gaseous BMe2(Me-amd), name: (N,N'-dimethylacetamidinato)dimethylborane
functional: CCSD(T)//ωB97X-D3(BJ)
remark: not checked against measurements; the ion is at best metastable
anion vertical detachment energy: 0.45 eV

gaseous MnCp(CO)(CNMe), name: carbonyl(cyclopentadienyl)(methyl isocyanide)manganese
functional: ωB97M-V//ωB97X-D3(BJ)
remark: not checked against measurements; spin-contaminated
anion vertical detachment energy: 1.54 eV

gaseous PdCpH, name: (cyclopentadienyl)hydridopalladium
functional: r2SCAN-D4//ωB97X-D3(BJ)
remark: not checked against measurements; lacks the spin-orbit correction
anion vertical detachment energy: 2.02 eV

gaseous NiH(dmamp), name: (1-dimethylamino-2-methyl-2-propoxo)hydridonickel
functional: B2GP-PLYP-D3(BJ)//ωB97X-D3(BJ)
remark: not checked against measurements; an electronic state is unsure
anion vertical detachment energy: 1.56 eV

gaseous Pt(OH)(hfac), name: (hexafluoroacetylacetonato)(hydroxo)platinum
functional: ωB97M-V//ωB97X-D3(BJ)
remark: not checked against measurements; spin-contaminated
anion vertical detachment energy: 3.23 eV